At the r2SCAN meta-GGA level, Cu2ZnSiTe4 (space group Pmm2) (temperature: 600, doping: 20) shows an inertial (conductivity) effective mass at 600 K with 10²⁰ electrons/cm³ of 0.38 m0, an n-type Nv*K* at 600 K and a carrier density of 10²⁰ cm⁻³ of 3.0, a conductivity effective mass at a hole concentration of 10²⁰ cm⁻³ and 600 K of 0.54 m0, a p-type Fermi surface complexity factor Nv*K* at 10²⁰ cm⁻³ and 600 K of 4.0 and a two-signed thermopower at 600 K of 33 uV/K. According to r2SCAN meta-GGA, InGeTe (space group P-3m1, #164) (temperature: 600, doping: 20) has an inertial (conductivity) effective mass at 600 K with 10²⁰ electrons/cm³ of 0.17 m0, an n-type Nv*K* at 600 K and a carrier density of 10²⁰ cm⁻³ of 1.7, a doping-optimised n-type power factor along the most favourable axis at 600 K for a 10 fs scattering time of 11.5 μW/(cm K²), a conductivity effective mass at a hole concentration of 10²⁰ cm⁻³ and 600 K of 0.34 m0, a p-type Fermi surface complexity factor Nv*K* at 10²⁰ cm⁻³ and 600 K of 1.2 and a doping-optimized p-type power factor along the most favorable axis at 600 K for a 10 fs scattering time of 18.9 μW/(cm K²). At the r2SCAN meta-GGA level, Cu2MgHfSe4 (space group Pm) (temperature: 600, doping: 20) shows an inertial (conductivity) effective mass at 600 K with 10²⁰ electrons/cm³ of 0.68 m0, an n-type Nv*K* at 600 K and a carrier density of 10²⁰ cm⁻³ of 4.1, a doping-optimised n-type power factor along the most favourable axis at 600 K for a 10 fs scattering time of 105.7 μW/(cm K²), a conductivity effective mass at a hole concentration of 10²⁰ cm⁻³ and 600 K of 0.86 m0, a p-type Fermi surface complexity factor Nv*K* at 10²⁰ cm⁻³ and 600 K of 1.9 and a doping-optimized p-type power factor along the most favorable axis at 600 K for a 10 fs scattering time of 32.3 μW/(cm K²). According to r2SCAN meta-GGA, rutile SnO2 (space group P42/mnm) (temperature: 600, doping: 20) has an inertial (conductivity) effective mass at 600 K with 10²⁰ electrons/cm³ of 0.27 m0, an n-type Nv*K* at 600 K and a carrier density of 10²⁰ cm⁻³ of 0.8, a doping-optimised n-type power factor along the most favourable axis at 600 K for a 10 fs scattering time of 6.1 μW/(cm K²), a conductivity effective mass at a hole concentration of 10²⁰ cm⁻³ and 600 K of 1.81 m0, a p-type Fermi surface complexity factor Nv*K* at 10²⁰ cm⁻³ and 600 K of 0.8 and a doping-optimized p-type power factor along the most favorable axis at 600 K for a 10 fs scattering time of 14.3 μW/(cm K²). At the DFT (PBEsol) level, ThOTe (space group P4/nmm) (temperature: 600, doping: 20) shows an inertial (conductivity) effective mass at 600 K with 10²⁰ electrons/cm³ of 0.38 m0, an n-type Nv*K* at 600 K and a carrier density of 10²⁰ cm⁻³ of 1.7, a conductivity effective mass at a hole concentration of 10²⁰ cm⁻³ and 600 K of 0.43 m0, a p-type Fermi surface complexity factor Nv*K* at 10²⁰ cm⁻³ and 600 K of 1.3 and a two-signed thermopower at 600 K of 1 uV/K. According to r2SCAN meta-GGA, SrMgAsH (space group P3m1, #156) (temperature: 600, doping: 20) has an inertial (conductivity) effective mass at 600 K with 10²⁰ electrons/cm³ of 0.40 m0, an n-type Nv*K* at 600 K and a carrier density of 10²⁰ cm⁻³ of 6.4, a doping-optimised n-type power factor along the most favourable axis at 600 K for a 10 fs scattering time of 65.1 μW/(cm K²), a conductivity effective mass at a hole concentration of 10²⁰ cm⁻³ and 600 K of 0.67 m0, a p-type Fermi surface complexity factor Nv*K* at 10²⁰ cm⁻³ and 600 K of 0.9 and a doping-optimized p-type power factor along the most favorable axis at 600 K for a 10 fs scattering time of 10.3 μW/(cm K²). At the r2SCAN meta-GGA level, SnSeS (space group P2_1/m, #11) (temperature: 600, doping: 20) shows an inertial (conductivity) effective mass at 600 K with 10²⁰ electrons/cm³ of 0.47 m0, an n-type Nv*K* at 600 K and a carrier density of 10²⁰ cm⁻³ of 5.7, a doping-optimised n-type power factor along the most favourable axis at 600 K for a 10 fs scattering time of 60.3 μW/(cm K²), a conductivity effective mass at a hole concentration of 10²⁰ cm⁻³ and 600 K of 0.92 m0, a p-type Fermi surface complexity factor Nv*K* at 10²⁰ cm⁻³ and 600 K of 1.3 and a doping-optimized p-type power factor along the most favorable axis at 600 K for a 10 fs scattering time of 25.7 μW/(cm K²). At the DFT (PBEsol) level, alpha-gallium germanium telluride (temperature: 600, doping: 20) shows an inertial (conductivity) effective mass at 600 K with 10²⁰ electrons/cm³ of 0.20 m0, an n-type Nv*K* at 600 K and a carrier density of 10²⁰ cm⁻³ of 6.5, a doping-optimised n-type power factor along the most favourable axis at 600 K for a 10 fs scattering time of 40.2 μW/(cm K²), a conductivity effective mass at a hole concentration of 10²⁰ cm⁻³ and 600 K of 0.31 m0, a p-type Fermi surface complexity factor Nv*K* at 10²⁰ cm⁻³ and 600 K of 1.3 and a doping-optimized p-type power factor along the most favorable axis at 600 K for a 10 fs scattering time of 16.3 μW/(cm K²). According to r2SCAN meta-GGA, Sr2IrH5 (space group I4mm) (temperature: 600, doping: 20) has an inertial (conductivity) effective mass at 600 K with 10²⁰ electrons/cm³ of 0.93 m0, an n-type Nv*K* at 600 K and a carrier density of 10²⁰ cm⁻³ of 2.9, a doping-optimised n-type power factor along the most favourable axis at 600 K for a 10 fs scattering time of 41.7 μW/(cm K²), a conductivity effective mass at a hole concentration of 10²⁰ cm⁻³ and 600 K of 1.47 m0, a p-type Fermi surface complexity factor Nv*K* at 10²⁰ cm⁻³ and 600 K of 1.7 and a doping-optimized p-type power factor along the most favorable axis at 600 K for a 10 fs scattering time of 37.6 μW/(cm K²). According to r2SCAN meta-GGA, As2Te2S (space group R-3m) (temperature: 600, doping: 20) has an inertial (conductivity) effective mass at 600 K with 10²⁰ electrons/cm³ of 0.21 m0, an n-type Nv*K* at 600 K and a carrier density of 10²⁰ cm⁻³ of 17.6, a doping-optimised n-type power factor along the most favourable axis at 600 K for a 10 fs scattering time of 131.4 μW/(cm K²), a peak σS² along the most favorable axis relative to σS² along the least favorable axis at equal n-type doping (600 K) of 1.9, a conductivity effective mass at a hole concentration of 10²⁰ cm⁻³ and 600 K of 0.33 m0 and a p-type Fermi surface complexity factor Nv*K* at 10²⁰ cm⁻³ and 600 K of 10.2. According to r2SCAN meta-GGA, the potassium gold telluride KAuTe (space group Cmcm, #63) (temperature: 600, doping: 20) has an inertial (conductivity) effective mass at 600 K with 10²⁰ electrons/cm³ of 0.36 m0, an n-type Nv*K* at 600 K and a carrier density of 10²⁰ cm⁻³ of 2.3, a doping-optimised n-type power factor along the most favourable axis at 600 K for a 10 fs scattering time of 44.0 μW/(cm K²), a conductivity effective mass at a hole concentration of 10²⁰ cm⁻³ and 600 K of 0.48 m0, a p-type Fermi surface complexity factor Nv*K* at 10²⁰ cm⁻³ and 600 K of 2.2 and a doping-optimized p-type power factor along the most favorable axis at 600 K for a 10 fs scattering time of 74.8 μW/(cm K²).